First-principles data

| Formula | System | Functional | Remark | Result |
|---|---|---|---|---|
| Cl at the coincidence interface of Mo(110) with two sheets of graphene | one solute atom per 1.12 nm², matched at 16:22 surface cells, rotated by 6.2°, graphene strained by -0.1% and -2.6% | r²SCAN+rVV10 | the same calculation in r2SCAN missed its lab check; an idealized interface, with no sites tried inside the graphene; a lower, rearranged form isn't counted | Rice-Wang change in the work of separation per solute atom (negative if embrittling) (solute on the graphene fracture surface) 0.59 eV; change in the work of separation per area (solute on the graphene fracture surface) 0.08 J/m² |
| Ru atom occupying one Sc site at a Σ11 (113)/[1-10] symmetric tilt grain boundary in Cu3Au-type Al3Sc | one solute atom per 1.11 nm² | RPBE | not checked against measurements | Rice-Wang change in the work of separation per solute atom (negative if embrittling) (solute at its most stable site on either fracture surface) 0.01 eV |
| Zr replacing Cu at the (101)[010] STGB in θ-CuAl2 | one solute atom per 0.92 nm² | GGA-PBEsol | not checked against measurements; a lower structure of the clean boundary exists; a lower, rearranged form isn't counted; may depend strongly on the coverage | Rice-Wang change in the work of separation per solute atom (negative if embrittling) (solute at its most stable site on either fracture surface) -0.49 eV |
| P at the coincidence interface of Cu(111) with two sheets of graphene | one solute atom per 0.66 nm², matched at 12:13 surface cells, rotated by 16.1°, graphene strained by -1.5% and -1.5% | r²SCAN+rVV10 | the same calculation in r2SCAN missed its lab check; an idealized interface, with no sites tried inside the graphene | Rice-Wang change in the work of separation per solute atom (negative if embrittling) (solute on the Cu fracture surface) -0.03 eV; change in the work of separation per area (solute on the Cu fracture surface) -0.01 J/m² |
| Ta segregated at the Σ3 (111)[1-10] symmetric tilt grain boundary in fcc Rh | one solute atom per 0.75 nm² | GGA-PBEsol | only its sign in r2SCAN was checked against measurements | Rice-Wang change in the work of separation per solute atom (negative if embrittling) (solute at its most stable site on either fracture surface) -0.32 eV |
| substitutional Co on a Si site at the C54 TiSi2(001)/Ti-terminated TiN(111) coincidence interface | one solute atom per 1.38 nm², matched at 7:19 surface cells, rotated by 4.2°, TiN strained by -3.1% and -3.6%, with a the shortest axis and c the longest | RPBE | the same calculation in r2SCAN missed its lab check; an idealized interface, with no sites tried inside the TiN; may depend strongly on the coverage; the host has moments that may be an artifact; the interface was relaxed in a higher electronic state; the conductor would break within itself first | Rice-Wang change in the work of separation per solute atom (negative if embrittling) (solute on the TiN fracture surface) 1.23 eV |
| substitutional As on an Si site at the coincidence interface between tetragonal MoSi2(110) and N-terminated hexagonal wurtzite AlN(000-1) | one solute atom per 0.71 nm², matched at 4:9 surface cells, rotated by 0.1°, AlN strained by -2.8% and -3.1% | GGA-PBEsol | the same calculation in r2SCAN missed its lab check; an idealized interface, with no sites tried inside the AlN; the conductor would break within itself first; the fracture surfaces are metastable | Rice-Wang change in the work of separation per solute atom (negative if embrittling) (solute on the MoSi2 fracture surface) -1.20 eV |
| interstitial B at the coincidence interface of tetragonal MoSi2(110) with TiN(001) | one solute atom per 1.06 nm², matched at 6:12 surface cells, rotated by 1.7°, TiN strained by 2.7% and -3.8% | GGA-PBEsol | the same calculation in r2SCAN missed its lab check; an idealized interface, with no sites tried inside the TiN | Rice-Wang change in the work of separation per solute atom (negative if embrittling) (solute on the TiN fracture surface) 2.49 eV |
| Sb substituting for Si at the coincidence interface of C54 TiSi2(001) with Ta-terminated WC-type TaN(0001) | one solute atom per 1.38 nm², matched at 7:19 surface cells, rotated by 4.2°, TaN strained by -1.2% and -1.8%, with a the shortest axis and c the longest | r²SCAN | this method missed its lab check; an idealized interface, with no sites tried inside the TaN; the host has moments that may be an artifact; the conductor would break within itself first | Rice-Wang change in the work of separation per solute atom (negative if embrittling) (solute on the TiSi2 fracture surface) -1.27 eV; change in the work of separation per area (solute on the TiSi2 fracture surface) -0.15 J/m² |
| Ti substituting for Al at the coincidence interface of Al3Sc(111) with Ti-terminated TiN(111) | one solute atom per 0.87 nm², matched at 1:4 surface cells, rotated by 0°, TiN strained by -3.4% and -3.4% | RPBE | the same calculation in r2SCAN missed its lab check; an idealized interface, with no sites tried inside the TiN; the conductor would break within itself first | Rice-Wang change in the work of separation per solute atom (negative if embrittling) (solute on the Al3Sc fracture surface) 0.07 eV |
| H at the Mo(110)/β-Si3N4(0001) coincidence interface | one solute atom per 1.05 nm², matched at 15:2 surface cells, rotated by 19.5°, Si3N4 strained by 3.6% and 1.5% | r²SCAN | this method missed its lab check; an idealized interface, with no sites tried inside the Si3N4; the fracture surfaces are metastable; the parted face has a broken bond, near which the guest sits; includes a transfer of charge that parted faces wouldn't have | Rice-Wang change in the work of separation per solute atom (negative if embrittling) (solute on the Si3N4 fracture surface) -1.24 eV; change in the work of separation per area (solute on the Si3N4 fracture surface) -0.19 J/m² |
| La segregated at the Σ9 (221)[1-10] symmetric tilt grain boundary in bcc Mo | one solute atom per 0.89 nm² | r²SCAN | only its sign was checked against measurements | Rice-Wang change in the work of separation per solute atom (negative if embrittling) (solute at its most stable site on either fracture surface) -2.21 eV; change in the work of separation per area (solute at its most stable site on either fracture surface) -0.40 J/m² |
| Si substituting for Al at the coincidence interface of Al3Sc(111) with Si-terminated 3C-SiC(111) | one solute atom per 1.16 nm², matched at 4:13 surface cells, rotated by 13.9°, SiC strained by 4.1% and 4.1% | GGA-PBEsol | the same calculation in r2SCAN missed its lab check; an idealized interface, with no sites tried inside the SiC; the conductor would break within itself first; includes a transfer of charge that parted faces wouldn't have | Rice-Wang change in the work of separation per solute atom (negative if embrittling) (solute on the SiC fracture surface) 0.30 eV |
| Ru at the Σ5 (210)[001] symmetric tilt grain boundary in bcc W | one solute atom per 0.90 nm² | RPBE | only its sign in r2SCAN was checked against measurements | Rice-Wang change in the work of separation per solute atom (negative if embrittling) (solute at its most stable site on either fracture surface) -0.38 eV |
| N at the coincidence interface of Cu(001) with TiN(001) | one solute atom per 0.83 nm², matched at 13:9 surface cells, rotated by 33.7°, TiN strained by 1.5% and 1.5% | GGA-PBEsol | the same calculation in r2SCAN missed its lab check; an idealized interface, with no sites tried inside the TiN | Rice-Wang change in the work of separation per solute atom (negative if embrittling) (solute on the Cu fracture surface) -0.89 eV |
| Zn substituting for Ni at the Σ3 (111)[1-10] symmetric tilt grain boundary in CsCl-type NiAl | one solute atom per 0.57 nm² | r²SCAN | not checked against measurements; the fracture surfaces are metastable | Rice-Wang change in the work of separation per solute atom (negative if embrittling) (solute at its most stable site on either fracture surface) -0.90 eV; change in the work of separation per area (solute at its most stable site on either fracture surface) -0.25 J/m²; free-surface segregation energy from a substitutional site in bulk NiAl (negative if bound) (solute at its most stable site on either fracture surface) -1.42 eV |
| Ir-substituting Mg at the [001] symmetric tilt Σ5 (310) grain boundary in CsCl-type IrAl | one solute atom per 0.85 nm² | RPBE | not checked against measurements | Rice-Wang change in the work of separation per solute atom (negative if embrittling) (solute at its most stable site on either fracture surface) -1.23 eV |
| titanium at the coincidence-lattice interface between Ru(0001) and the N-terminated (0001) face of WC-type TaN | one solute atom per 1.01 nm², matched at 16:13 surface cells, rotated by 13.9°, TaN strained by 2.2% and 2.2% | RPBE | the same calculation in r2SCAN missed its lab check; an idealized interface, with no sites tried inside the TaN; the fracture surfaces are metastable | Rice-Wang change in the work of separation per solute atom (negative if embrittling) (solute on the Ru fracture surface) 1.61 eV |
| H at the coincidence interface of Cu(111) with N-terminated WC-type TaN(0001) | one solute atom per 0.66 nm², matched at 4:3 surface cells, rotated by 30°, TaN strained by -0.6% and -0.6% | RPBE | the same calculation in r2SCAN missed its lab check; an idealized interface, with no sites tried inside the TaN; the fracture surfaces are metastable | Rice-Wang change in the work of separation per solute atom (negative if embrittling) (solute on the TaN fracture surface) -0.94 eV |
| Ga impurity at the Σ9 (221)[1-10] symmetric tilt grain boundary in face-centered cubic Cu | one solute atom per 0.77 nm² | GGA-PBEsol | only its sign in r2SCAN was checked against measurements | Rice-Wang change in the work of separation per solute atom (negative if embrittling) (solute at its most stable site on either fracture surface) -0.36 eV |
| Ge at the coincidence interface of Ru(0001) with β-Si3N4(0001) | one solute atom per 1.58 nm², matched at 25:3 surface cells, rotated by 30°, Si3N4 strained by 2.6% and 2.6% | RPBE | the same calculation in r2SCAN missed its lab check; an idealized interface, with no sites tried inside the Si3N4; the fracture surfaces are metastable; includes a transfer of charge that parted faces wouldn't have | Rice-Wang change in the work of separation per solute atom (negative if embrittling) (solute on the Si3N4 fracture surface) 0.95 eV |
| substitutional Zr replacing Hf at the monoclinic HfO2 (100) twin boundary | charge 0, one solute atom per 1.10 nm² | DD-PBE0 | not checked against measurements | Rice-Wang change in the work of separation per solute atom (negative if embrittling) (solute at its most stable site on either fracture surface) -0.16 eV |
| Mg at the coincidence interface of Rh(111) with two sheets of graphene | one solute atom per 0.81 nm², matched at 13:16 surface cells, rotated by 13.9°, graphene strained by -1.6% and -1.6% | RPBE+D4 | the same calculation in r2SCAN missed its lab check; an idealized interface, with no sites tried inside the graphene; its dispersion energy is unsure; its electronic state is unsure | Rice-Wang change in the work of separation per solute atom (negative if embrittling) (solute on the Rh fracture surface) -0.23 eV |
| IrAl(110) / TaN(0001) (WC type, Ta-terminated) coincidence interface containing interstitial F | one solute atom per 1.14 nm², matched at 9:16 surface cells, rotated by 5.9°, TaN strained by -0.4% and -4.2% | GGA-PBEsol | the same calculation in r2SCAN missed its lab check; an idealized interface, with no sites tried inside the TaN; the conductor would break within itself first | Rice-Wang change in the work of separation per solute atom (negative if embrittling) (solute on the TaN fracture surface) -3.94 eV |